CCSD(T)//PBE0-D3(BJ) run on gas-phase reaction LiCp + H2O → Li(OH) + CpH (remark: not checked against measurements; the saddle lies below the separated products; the barrier from the reactants' complex may be much higher) finished: activation enthalpy at 298 K (one step, from separated reactants) = 38.2 kJ/mol
ωB97M(2)//PBE0-D3(BJ) run on gas-phase reaction SiH3(NMe2) → SiH(NMe2) + H2 (remark: the same calculation in ωB97M-V missed its lab check) finished: activation enthalpy at 298 K (one step) = 262.9 kJ/mol
ωB97M-V//ωB97X-D3(BJ) run on gas-phase abstraction Ru(C2H5)Cp(CO)2 + H → Ru(C2H4)Cp(CO)2 + H2 (remark: this method missed its lab check on activation energies) finished: activation enthalpy at 298 K (from separated reactants, doublet path) = 21.3 kJ/mol
PBE0-D3(BJ) run on gas-phase reaction BMe2(vinyl) → BHMe2 + C2H2 (remark: not checked against measurements) finished: activation enthalpy at 298 K (one step) = 221.7 kJ/mol, activation entropy at 298 K and 1 bar (one step) = -14 J/(mol K)
ωB97M-V//PBE0-D3(BJ) run on the gas-phase reaction BiH2(OMe) → BiH + MeOH (remark: not checked against measurements; the products need a change of spin) finished: activation enthalpy at 298 K (one step) = 153.9 kJ/mol, Gibbs energy of activation at 298 K and 1 bar (one step) = 153 kJ/mol, Gibbs energy of activation at 500 K and 1 bar (one step) = 152 kJ/mol, Gibbs energy of activation at 700 K and 1 bar (one step) = 152 kJ/mol
r2SCAN-D4//PBE0-D3(BJ) run on gas-phase reaction InEt2(hmds) + NH3 → InEt(NH2)(hmds) + C2H6, hmds: bis(trimethylsilyl)amido (remark: not checked against measurements; the barrier from the reactants' complex may be much higher) finished: activation enthalpy at 298 K (one step, from separated reactants) = 66.6 kJ/mol
PW6B95-D3(BJ)//ωB97X-D3(BJ) run on gas-phase formation of GeH3I and H2 from GeH4 and HI by protonolysis (remark: the same calculation in ωB97M-V missed its lab check on activation energies) finished: activation enthalpy at 298 K (from separated reactants, singlet path) = 155.3 kJ/mol
ωB97M-V//ωB97X-D3(BJ) run on gas-phase reaction Si(CH3)3(NHSi(CH3)3) + SiH(OSiH3)3 → SiH(CH3)3 + Si(CH3)3(NHSi(OSiH3)3), second reactant: a molecular model of a hydride; surface modeled: silica (remark: not checked against measurements) finished: activation enthalpy at 298 K (from separated reactants, singlet path) = 122.7 kJ/mol